Computed values

| Formula | Symmetry | System | Theory | Softest optical mode frequency at q = 0 (negative if unstable) [1/cm] |
|---|---|---|---|---|
| B3 AlAs | - | -2% biaxial strain in the (001) plane | DFT-r2SCAN | 365.4 |
| Pb6SiO8 | P63mc | - | SevenNet-l3i5 (machine-learned potential) | -27.45 |
| InSe | Pnnm, #58 | - | DFT-PBEsol | 35.76 |
| CoPd₂NiAl₄ | I4mm, #107 | - | SevenNet-l3i5 (machine-learned potential) | 73.14 |
| fluorite CaF₂ | - | +2% biaxial strain in the (001) plane | DFT-PBEsol | 233.3 |
| Sc₂V₂PtCu | P4/mmm, #123 | - | PET-OMat-S (machine-learned potential) | 72.41 |
| Al₂AsSb | R3m, #160 | +1.6% biaxial strain in the (10-10) plane | DFT-PBE | 61.15 |
| ScInN2 | R-3m | - | PET-MAD-S 1.6 (machine-learned potential) | 155.4 |